Formula	Case	Theory	Remark	Result
clean copper (111) surface	reaction Ru(tmm)(CO)3 → Ru(tmm)(CO)2* + CO* (Ru(tmm)(CO)3 = tricarbonyl(trimethylenemethane)ruthenium) at a full inhibitor layer of 1,2,4-triazole (bound by triazole → C2H2N3* + ½ H2; 5.4 per nm²), less one molecule per cell,, 1.48 nm² periodic slab, gas held at 10 Pa	transition-state theory on r2SCAN+rVV10	not checked against measurements; a spectator ligand has slipped on or left its metal; from a constrained structure, not a true saddle; the inhibitors move aside, over an unknown barrier; the product can fall back, so it assumes a further step that takes 1 s; with estimated vibrations	log10(r_net / s⁻¹) per site at 150 °C, competing reactions neglected -18.8; log10(r_net / s⁻¹) per site at 250 °C, competing reactions neglected -17.8; log10(r_net / s⁻¹) per site at 350 °C, competing reactions neglected -17.0
clean tungsten (110) surface	reaction HfCp(OMe)3 → Hf(C5H5)(OMe)2* + OMe* (HfCp(OMe)3 = (cyclopentadienyl)trimethoxohafnium) at a full inhibitor layer of butanethiol (bound by BuSH → C4H9S* + ½ H2; 6.1 per nm²), less one molecule per cell,, 1.48 nm² periodic slab, gas held at 10 Pa	transition-state theory on r2SCAN+rVV10	not checked against measurements; from a constrained structure, not a true saddle; the final products' energy is unknown; the inhibitors move aside, over an unknown barrier; the reference layer relaxed to a lower form; with estimated vibrations	log10(r_net / s⁻¹) per site at 150 °C, competing reactions neglected -42.7; log10(r_net / s⁻¹) per site at 250 °C, competing reactions neglected -35.7; log10(r_net / s⁻¹) per site at 350 °C, competing reactions neglected -31.0
α-cristobalite SiO2(101) with 4.9 single silanols per nm²	reaction O-H* + Hf(NEtMe)4 → O-Hf(NEtMe)3* + HNEtMe (Hf(NEtMe)4 = tetrakis(ethylmethylamido)hafnium), 1.63 nm² cell, gas at 10 Pa	transition-state theory on r2SCAN+rVV10	this method missed its lab check on sticking probabilities; an upper limit; no saddle was found	log10(r_net / s⁻¹) per site at 150 °C, competing reactions neglected 4.1; log10(r_net / s⁻¹) per site at 250 °C, competing reactions neglected 4.1; log10(r_net / s⁻¹) per site at 350 °C, competing reactions neglected 4.0; log10(r_net / s⁻¹) per site at 450 °C, competing reactions neglected 4.0
clean iridium (111) surface	reaction HfCl4 → HfCl3* + Cl* at a full inhibitor layer of aniline (bound by aniline → aniline*; 1.3 per nm²), less one molecule per cell,, 1.59 nm² periodic slab, gas held at 10 Pa	transition-state theory on rev-vdW-DF2//r2SCAN+rVV10	not checked against measurements; the product can fall back, so it assumes a further step that takes 1 s; with estimated vibrations	log10(r_net / s⁻¹) per site at 150 °C, competing reactions neglected -3.1; log10(r_net / s⁻¹) per site at 250 °C, competing reactions neglected -2.4; log10(r_net / s⁻¹) per site at 350 °C, competing reactions neglected -1.9
amorphous Si3N4 with 4.3 NH2 and 4.3 NH per nm²	reaction N-H* + NiCp2 → N-Ni(C5H5)* + CpH (NiCp2 = bis(cyclopentadienyl)nickel), 1.16 nm² cell, gas at 10 Pa	transition-state theory on r2SCAN+rVV10	this method missed its lab check on sticking probabilities; a lower path may exist; a spin crossing wasn't calculated; its edge-sharing tetrahedra may be unusually reactive; one patch of a glass that a learned potential made; the slab has a lower form	log10(r_net / s⁻¹) per site at 150 °C, competing reactions neglected -10.9; log10(r_net / s⁻¹) per site at 250 °C, competing reactions neglected -9.2; log10(r_net / s⁻¹) per site at 350 °C, competing reactions neglected -8.1; log10(r_net / s⁻¹) per site at 450 °C, competing reactions neglected -7.2
clean ruthenium (0001) surface	reaction [C4H9S]* + TiBr4 → Br* + [C4H9S]TiBr3 at a full inhibitor layer of butanethiol (bound by BuSH → C4H9S* + ½ H2; 5.7 per nm²), less one molecule per cell,, 1.57 nm² periodic slab, gas held at 10 Pa	transition-state theory on r2SCAN+rVV10	not checked against measurements; from a constrained structure, not a true saddle; the adsorbed precursor is ionized, so this holds only at about one per cell; the products lie above the transition state; the separated products may be too high; the top may be a constrained point on the way into the layer; with estimated vibrations	log10(r_net / s⁻¹) per site at 250 °C, competing reactions neglected -3.1; log10(r_net / s⁻¹) per site at 400 °C, competing reactions neglected -1.2; log10(r_net / s⁻¹) per site at 550 °C, competing reactions neglected 0.0
wurtzite-type CoO(0001) surface with a bridging OH coverage of 5.7 nm⁻² (model of the native oxide of Co)	reaction Mo(cht)(CO)3 → C10H7MoO3* + H* (by C-H scission, and then H2O leaves to the gas, taking the surface's OH with it; Mo(cht)(CO)3 = tricarbonyl(cycloheptatriene)molybdenum), 1.40 nm² periodic slab, gas held at 10 Pa	transition-state theory on r2SCAN+rVV10	this method missed its lab check on sticking probabilities; a lower path may exist; an upper limit; includes a rearrangement of the surface; the adsorbed molecule has a nearly broken bond	log10(r_net / s⁻¹) per site at 150 °C, competing reactions neglected -5.0; log10(r_net / s⁻¹) per site at 250 °C, competing reactions neglected -3.1; log10(r_net / s⁻¹) per site at 350 °C, competing reactions neglected -2.7; log10(r_net / s⁻¹) per site at 450 °C, competing reactions neglected -2.5
pristine (100) surface of TiN	reaction Si2Cl6 → Si(SiCl3)Cl2* + Cl* at a full inhibitor layer of butanethiol (bound by BuSH → C4H9S* + ½ H2; 5.6 per nm²), 1.78 nm² periodic slab, gas held at 10 Pa	transition-state theory on r2SCAN+rVV10	not checked against measurements; from a constrained structure, not a true saddle; the final products' energy is unknown; the reference layer relaxed to a lower form; with estimated vibrations	log10(r_net / s⁻¹) per site at 250 °C, competing reactions neglected -35.6; log10(r_net / s⁻¹) per site at 400 °C, competing reactions neglected -28.0; log10(r_net / s⁻¹) per site at 550 °C, competing reactions neglected -23.1
Mo(110), with half a layer of O in threefold hollows (2×1)	reaction Ru(EtCp)2 → C14H17Ru* + H* (by C-H scission, on the surface's metal atoms; Ru(EtCp)2 = bis(ethylcyclopentadienyl)ruthenium) at a full inhibitor layer of butanethiol (bound by BuSH → C4H9S* + ½ H2; 5.0 per nm²), 1.82 nm² cell, gas at 10 Pa	transition-state theory on r2SCAN+rVV10	not checked against measurements; a structure isn't fully relaxed; from a constrained structure, not a true saddle; the final products' energy is unknown; with estimated vibrations	log10(r_net / s⁻¹) per site at 150 °C, competing reactions neglected -38.9; log10(r_net / s⁻¹) per site at 250 °C, competing reactions neglected -31.7; log10(r_net / s⁻¹) per site at 350 °C, competing reactions neglected -26.7
amorphous Al2O3 film surface with an areal OH density of 7.2/nm²	reaction SiMe2Cl2 → SiMe2Cl* + Cl* (with one of the surface's OH pulled off it and onto the Si in the product's settled form, so that the unit has no bond to the surface; SiMe2Cl2 = dichlorodimethylsilane), 1.11 nm² periodic slab, gas held at 10 Pa	transition-state theory on r2SCAN+rVV10	this method missed its lab check on sticking probabilities; a lower path may exist; a product has no bond to the surface, and might desorb; one patch of a glass that a learned potential made; the product can fall back, so it assumes a further step that takes 1 s; the slab has a lower form; with estimated vibrations	log10(r_net / s⁻¹) per site at 150 °C, competing reactions neglected -5.0; log10(r_net / s⁻¹) per site at 250 °C, competing reactions neglected -4.2; log10(r_net / s⁻¹) per site at 350 °C, competing reactions neglected -3.6; log10(r_net / s⁻¹) per site at 450 °C, competing reactions neglected -4.0
amorphous HfO2 film surface with an areal OH density of 6.7/nm²	reaction [C8H17S]* + Hf(NMe2)4 → NMe2* + [C8H17S]Hf(NMe2)3 (Hf(NMe2)4 = tetrakis(dimethylamido)hafnium) at a full inhibitor layer of 1-octanethiol (bound by OctSH + OH* → C8H17S* + H2O; 4.2 per nm²), 1.19 nm² periodic slab, gas held at 10 Pa	transition-state theory on ωB97M-V//r2SCAN+rVV10	not checked against measurements; a higher saddle may lie on the way; from a constrained structure, not a true saddle; one patch of a glass that a learned potential made; the separated products may be too high; with estimated vibrations	log10(r_net / s⁻¹) per site at 150 °C, competing reactions neglected -30.0; log10(r_net / s⁻¹) per site at 250 °C, competing reactions neglected -25.7; log10(r_net / s⁻¹) per site at 350 °C, competing reactions neglected -22.8
clean cobalt (0001) surface	reaction CoCp(CO)2 → Co(C5H5)(CO)* + CO* (CoCp(CO)2 = dicarbonyl(cyclopentadienyl)cobalt), 0.84 nm² periodic slab, gas held at 10 Pa	transition-state theory on optB88-vdW//r2SCAN+rVV10	r2SCAN+rVV10 missed its lab check on sticking probabilities; with estimated vibrations	log10(r_net / s⁻¹) per site at 150 °C, competing reactions neglected 4.2; log10(r_net / s⁻¹) per site at 250 °C, competing reactions neglected 4.0; log10(r_net / s⁻¹) per site at 350 °C, competing reactions neglected 3.6; log10(r_net / s⁻¹) per site at 450 °C, competing reactions neglected 3.2